Computed values

Calculations on SbAs (Imm2, #44) with rev-vdW-DF2 (remark: doubtful) yield a mean density of states in a window of roughly ±0.4 eV centred on E_F of 0.158 states/eV per atom. Calculations on antimony substituting for niobium (Sb_{Nb}) in NbW2S3Se3 (P3m1, #156) (1 out of 4) with r2SCAN+D3(BJ) yield a mean density of states in a window of roughly ±0.4 eV centred on E_F of 0.152 states/eV per atom. With N12, we obtain for a neutral Sr vacancy (14-fold site) in Ba2Sr3In5Sn (P-6m2) (33-atom cell) a mean density of states in a window of roughly ±0.4 eV centred on E_F of 0.495 states/eV per atom. Calculations on Ba2Pd6BAs (C2/m, #12) with LDA yield a mean density of states in a window of roughly ±0.4 eV centred on E_F of 0.511 states/eV per atom. Calculations on titanium substituting for scandium (Ti_{Sc}) (site 2 of 2) in Sc6AsS5 (C2/m, #12) (4.17% Ti-doped) with r2SCAN+D3(BJ) yield a mean density of states in a window of roughly ±0.4 eV centred on E_F of 0.496 states/eV per atom. Calculations on lanthanum substituting for molybdenum (La_{Mo}) in MoP (P3m1, #156) (1 out of 18) with HISS yield a mean density of states in a window of roughly ±0.4 eV centred on E_F of 0.297 states/eV per atom. With SCAN+rVV10, we obtain for P substituting for N in LaNiSiN (P4/nmm) (1 in 8) a mean density of states in a window of roughly ±0.4 eV centred on E_F of 0.453 states/eV per atom. With GGA-PBEsol, we obtain for cadmium substituting for aluminum (Cd_{Al}) (7-fold site) in SrY2Ag2Al7 (R-3m, #166) (1 out of 28) a mean density of states in a window of roughly ±0.4 eV centred on E_F of 0.421 states/eV per atom. With LDA, we obtain for ordered WVS3.5Se0.5 (Cm, #8) a mean density of states in a window of roughly ±0.4 eV centred on E_F of 0.397 states/eV per atom, a degree of spin polarisation around E_F of -5.46 % and a highest spin magnetic moment among all atomic sites of 0.373 Bohr magnetons. Calculations on Ta2PtAl3 (R-3m) with GGA-PBEsol yield a mean density of states in a window of roughly ±0.4 eV centred on E_F of 0.476 states/eV per atom. Calculations on selenium substituting for tellurium (Se_{Te}) (site 1 of 2) in Sc5BiTe4 (C2/m, #12) (1 out of 12) with LDA yield a mean density of states in a window of roughly ±0.4 eV centred on E_F of 0.677 states/eV per atom. With LAK, we obtain for Mg3PdAl (Pmmn, #59) a mean density of states in a window of roughly ±0.4 eV centred on E_F of 0.344 states/eV per atom.